Calculated properties

With r2SCAN, we obtain for MgZn₄InGaO₈ (space group No. 160) an electron effective mass for density of states calculations of 0.25 m₀, a m*_DOS,h of 3.28 m₀, a minimum CB to CB+1 separation ΔE_min around the CBM of 0.75 eV, an electron effective mass in the lightest direction of 0.25 m₀, a largest principal value of the conduction-band effective mass tensor of 0.28 m₀ and an absolute CBM offset between spin channels of 0.00 eV. With r2SCAN, we obtain for the ordered Hf₀.₇₅Ti₀.₂₅NiGe (103) surface (space group No. 121) (no spin) (remark: may be polar) a surface energy per unit area of 2.45 J m⁻². Calculations on calcium manganite (space group No. 148) with r2SCAN+U with independent particles and r2SCAN+U's gap, at long wavelengths yield a static birefringence Δn (IPA) of 0.173 and a zero-frequency IPA refractive index n(0) of 2.37. With r2SCAN, we obtain for Ti₂CN (space group No. 141) a resistivity ρ at 300 K of 14.6 μΩ-cm.